{"formula": "ordered Ge0.5Si0.5O2(001) surface", "sg": "P-421m", "case": "11.2 Å film", "xc": "DFT (PBEsol)", "electron affinity χ [eV]": 5.39}
{"formula": "ordered In0.5Ga0.5N(100) surface", "sg": "Pmn21", "case": "10.0 Å film", "xc": "HSE06@PBE", "electron affinity χ [eV]": 4.40}